Calculated properties

Br₄Cl₂TiTl₂ (001) in #12, film thickness 11.7 Å by PET-MAD-S 1.6 (machine-learned potential) → surface energy σ 0.1 J/m²
CuOSeY (100) in #129, film thickness 9.6 Å by LDA (remark: doubtful: it includes the strain energy of another functional's geometry) → surface energy σ 1.1 J/m²
PdAgZn2 in P4/mmm, (110) surface, 6.0 Å film by r2SCAN (remark: doubtful: it includes the strain energy of another functional's geometry) → surface energy σ 1.2 J/m²
Fe8Zn in I4/mmm, (110) surface, 11.9 Å film by r²SCAN+rVV10 (remark: doubtful: it includes the strain energy of another functional's geometry) → surface energy σ 2.9 J/m²
Au₂Ti (101) in #139, film thickness 15.8 Å by r2SCAN → surface energy σ 1.9 J/m²
NpPd2Ge2 in I4/mmm, (100) surface, 8.2 Å film by mBEEF (remark: doubtful: it includes the strain energy of another functional's geometry) → surface energy σ 1.3 J/m²
CaSi₂SrZn₂ (112̄0) in #164, film thickness 4.2 Å by BEEF-vdW (remark: doubtful: it includes the strain energy of another functional's geometry) → surface energy σ 1.0 J/m²
Ag₂Co₂Cu (001) in #12, film thickness 5.5 Å by r2SCAN → surface energy σ 1.4 J/m²
MgN₂Ti (112̄0) in #166, film thickness 7.5 Å by r2SCAN → surface energy σ 2.8 J/m²
InLaMgSr (110) in #216, film thickness 11.2 Å by HSE03 (remark: doubtful: it includes the strain energy of another functional's geometry) → surface energy σ 0.7 J/m²
BaGaAlTe4 in P4/nbm, (100) surface, 12.6 Å film by PBEsol → surface energy σ 0.2 J/m²
AgCu₅ (110) in #38, film thickness 6.7 Å by PET-OMAD-S (machine-learned potential) → surface energy σ 1.6 J/m²
Mg₂Se₅Zn₃ (100) in #119, film thickness 4.1 Å by PET-MAD-S 1.6 (machine-learned potential) → surface energy σ 0.4 J/m²
Hf₂Mg₂Pt₃ (101̄1) in #166, film thickness 3.9 Å by r²SCAN+D3(BJ)-ATM → surface energy σ 1.9 J/m²
Ca₃InMg (001) in #63, film thickness 8.2 Å by r2SCAN → surface energy σ 0.6 J/m²
rock-salt ScAs in Fm-3m, (001) surface, 10.8 Å film by r²SCAN+SOC (remark: doubtful: it includes the strain energy of another functional's geometry) → surface energy σ 0.7 J/m²